DFT results

DFT (r2SCAN) gives SnZn₂SiSbP₃ [P1, triclinic] a formation enthalpy of -0.22 eV per atom.